Computed values

DFT-HSE06 predicts that Ir5Mo (space group C2/m, No. 12) has a density of states within about 0.2 eV of the Fermi level of 0.552 states/eV per atom.
DFT-HSE06 gives PdTiZr(101) (space group P4/mmm, No. 123) (12.2 Å film) a density of states within about 0.2 eV of the Fermi level of 0.625 states/eV per atom.
DFT-PBEsol gives Al4PtRu3(11-20) (space group R-3m, No. 166) (8.4 Å film) a density of states within about 0.2 eV of the Fermi level of 0.685 states/eV per atom.
vdW-DF3-opt2 predicts that NiHf2C(001) (space group Cmcm, No. 63) (6.7 Å film) has a density of states within about 0.2 eV of the Fermi level of 0.592 states/eV per atom.
DFT-PBEsol predicts that InGeTe2(11-20) (space group R-3m, No. 166) (6.4 Å film) has a density of states within about 0.2 eV of the Fermi level of 0.328 states/eV per atom.
DFT-r2SCAN predicts that the (001) surface of ReTe2 (rhenium ditelluride) (space group Pa-3, No. 205) (13.1 Å film) has a density of states within about 0.2 eV of the Fermi level of 0.514 states/eV per atom.
DFT-PBEsol gives RuNbGe(11-20) (space group P-6m2, No. 187) (6.4 Å film) a density of states within about 0.2 eV of the Fermi level of 0.997 states/eV per atom.
DFT-HSE06 gives the (010) surface of Ag3Zn3Ga2 (space group C2/m) (8.5 Å film) (remark: doubtful) a density of states within about 0.2 eV of the Fermi level of 0.209 states/eV per atom.